Computed values

| Formula | Space group | System | Functional | Result |
|---|---|---|---|---|
| Ru₃Al₂Si | Immm, No. 71 | spin-orbit: if heavy | phonons alone in r²SCAN, at 300 K | phonon-limited resistivity at 300 K 8.28 μΩ cm; mean free path of electrons at 300 K 11.2 nm |
| Sc₃MgIr₂ | P3̄m1, No. 164 | spin-orbit: if heavy | the Boltzmann equation for a metal (on r²SCAN's electron-phonon coupling, with PBEsol's spin-orbit correction) | phonon-limited resistivity at 300 K 17.53 μΩ cm; phonon-limited resistivity at 300 K along the best direction in r2SCAN, with any correction for spin-orbit coupling 16.10 μΩ cm; ratio of the highest to the lowest resistivity by direction in r2SCAN, with any correction for spin-orbit coupling 1.33; mean free path of electrons at 300 K in r2SCAN, with any correction for spin-orbit coupling 13.2 nm; Drude lifetime of the electrons at 300 K in r2SCAN, with any correction for spin-orbit coupling 26.4 fs; resistivity at 300 K of a square wire 8 nm wide in r2SCAN, with any correction for spin-orbit coupling 38.7 μΩ cm |
| Y₂AsSe | R3̄m, No. 166 | spin-orbit: if heavy | phonons alone in r²SCAN, at 300 K | phonon-limited resistivity at 300 K 18.25 μΩ cm; mean free path of electrons at 300 K in r2SCAN, with any correction for spin-orbit coupling 9.6 nm |
| YZr₄N₄ | C2/m, No. 12 | spin-orbit: if heavy | phonons alone in r²SCAN, at 300 K | phonon-limited resistivity at 300 K 46.95 μΩ cm; mean free path of electrons at 300 K in r2SCAN, with any correction for spin-orbit coupling 3.5 nm |
| Ti3Ni4P4 | Immm | spin-orbit: if heavy | phonons alone in r²SCAN, at 300 K | phonon-limited resistivity at 300 K 48.22 μΩ cm; mean free path of electrons at 300 K 4.0 nm |
| ZrNb₂C₂ | R3̄m, No. 166 | spin-orbit: if heavy | phonons alone in r²SCAN, at 300 K | phonon-limited resistivity at 300 K 18.14 μΩ cm; mean free path of electrons at 300 K in r2SCAN, with any correction for spin-orbit coupling 12.9 nm |
| Y₂Rh₃In | R3̄m, No. 166 | spin-orbit: if heavy | phonons alone in r²SCAN, at 300 K | phonon-limited resistivity at 300 K 39.75 μΩ cm; mean free path of electrons at 300 K in r2SCAN, with any correction for spin-orbit coupling 4.2 nm |
| LaHfRh | I4/mmm, No. 139 | spin-orbit: if heavy | the Boltzmann equation for a metal (on r²SCAN's electron-phonon coupling, with PBEsol's spin-orbit correction) | phonon-limited resistivity at 300 K 50.82 μΩ cm; phonon-limited resistivity at 300 K along the best direction in r2SCAN, with any correction for spin-orbit coupling 41.44 μΩ cm; ratio of the highest to the lowest resistivity by direction in r2SCAN, with any correction for spin-orbit coupling 2.24; mean free path of electrons at 300 K in r2SCAN, with any correction for spin-orbit coupling 3.7 nm; Drude lifetime of the electrons at 300 K in r2SCAN, with any correction for spin-orbit coupling 8.0 fs; resistivity at 300 K of a square wire 8 nm wide in r2SCAN, with any correction for spin-orbit coupling 57.7 μΩ cm |